Calculated properties

thermal ALD of TiSi2 on Si-terminated C49-TiSi2(021) (axes a < c < b) from Ti(N(CH3)2)2Cl2, then SiH4, then H2, doses: 10 Pa for 2 s then 100 Pa for 10 s then 100 Pa for 10 s, with 5 s purges by a mean-field microkinetic model on RPBE//rev-vdW-DF2 (worse than guessing on published processes) (remark: this model missed its lab check; growth from the precursor alone may be false; the model has no sink for the precursor's carbon, so any that stays limits growth; some by-products' volatility is assumed; no growth of TiSi2; that may be false, as this functional puts deposition too far uphill) -> net Si growth per cycle (400 °C) 0.00 atoms/nm², net Ti growth per cycle (400 °C) 0.00 atoms/nm²
NbSi₂-on-NbSi₂(101̄2) thermal ALD (Si-terminated starting surface, NbBr₅ pulse, then SiH₄ pulse, then H₂ pulse), doses: 10 Pa for 2 s then 100 Pa for 10 s then 100 Pa for 10 s, with 5 s purges by a mean-field microkinetic model on r²SCAN+rVV10//rev-vdW-DF2 (worse than guessing on published processes) (remark: this model missed its lab check; some by-products' volatility is assumed; saturation is unsure, as dense layers rebuild the surface; no growth of NbSi2; that may be false, as this functional puts deposition too far uphill) -> net Si growth per cycle (100 °C) -0.0093 atoms/nm²
thermal ALD of TiSi on Si-terminated TiSi(210) (axes b < c < a) from Ti(C6H6)2, then Si3H8, doses: 10 Pa for 2 s then 100 Pa for 10 s, with 5 s purges by a mean-field microkinetic model on rev-vdW-DF2 (worse than guessing on published processes) (remark: this model missed its lab check; the model has no sink for the precursor's carbon, so any that stays limits growth; no growth of TiSi, with solid C favoured; that may be false, as this functional puts deposition too far uphill) -> net Si growth per cycle (100 °C) 0.00 atoms/nm², net Ti growth per cycle (100 °C) 0.00 atoms/nm², net Si growth per cycle (300 °C) 0.00 atoms/nm², net Ti growth per cycle (300 °C) 0.00 atoms/nm²
thermal ALD of Ti5Si3 on Si/Ti-terminated Ti5Si3(0001) from Ti(CH3)2Cp2, then SiHCl3, then H2, doses: 10 Pa for 2 s then 100 Pa for 10 s then 100 Pa for 10 s, with 5 s purges by a mean-field microkinetic model on optB88-vdW//rev-vdW-DF2 (worse than guessing on published processes) (remark: this model missed its lab check; the model has no sink for the precursor's carbon, so any that stays limits growth; some by-products' volatility is assumed; saturation is unsure, as dense layers rebuild the surface; etching, with solid C favoured; that may be false, as this functional puts deposition too far uphill; the amount may depend on the film's assumed reach) -> net Si growth per cycle (400 °C) -5.6 atoms/nm², net Ti growth per cycle (400 °C) -9.4 atoms/nm²